Computed values

RPBE run on isolated Al adatom at an Mg-alloyed B-type step edge on Al(111) (Mg in alternate edge sites) (remark: the added element's arrangement is assumed) finished: energy at the lower step edge relative to the terrace = -0.498 eV
RPBE run on a single W adatom at a close-packed step of Ta(110) finished: energy at the lower step edge relative to the terrace = -1.105 eV
RPBE run on lone Nb adatom on stepped Pt(111) at the B step (triangular microfacet) (remark: the adatom is metastable, as it's lower once it enters or rearranges the surface) finished: energy at the lower step edge relative to the terrace = -1.002 eV
RPBE run on a single Ir adatom at an A step (with a square microfacet) of Hf(0001) (remark: the program warned about an electronic state; the slab's magnetism may be an artefact) finished: energy at the lower step edge relative to the terrace = -0.644 eV
r²SCAN+rVV10 run on a single Sn adatom at a B step (with a triangular microfacet) of Rh(111) (remark: the slab's magnetism may be an artefact) finished: energy at the lower step edge relative to the terrace = -0.788 eV